InGaZnO4 in a low-density amorphous state at 5.24 g/cm³, H atom (neighbours Ga at 1.61 Å (which has 3 O); nearest O at 2.77 and 2.77 Å) at an O vacancy holding one H (charge 0; as H on metal; the missing O was bonded to 2 In and 1 Ga; nearest metals Ga at 1.9 Å, In at 2.3 Å, In at 2.4 Å, In at 2.9 Å and Ga at 3.2 Å) by HSE06 on r2SCAN geometries (remark: a learned potential made the glass; this form is never the stable one in HSE06) => s-projected atomic spin population (PAW sphere) 0.008 electrons
amorphous In-Ga-Zn-O (In:Ga:Zn = 5:1:6), O atom (neighbours Zn at 2.05 Å (which has 4 O), In at 2.15 Å (6 O), In at 2.20 Å (5 O), In at 2.31 Å (5 O); 3.27 Å from the defect) at an O vacancy holding one H (charge 0; as H on metal; the missing O was bonded to 1 In, 1 Ga and 2 Zn; nearest metals Ga at 1.6 Å, In at 2.0 Å, Zn at 2.6 Å, Zn at 2.7 Å and Zn at 2.7 Å) by LAK on r2SCAN geometries (remark: a learned potential made the glass; it may ionize in a larger cell; this form is never the stable one in HSE06) => s-projected atomic spin population (PAW sphere) 0.006 electrons, l = 1 projected spin population in the atom's PAW augmentation sphere 0.053 electrons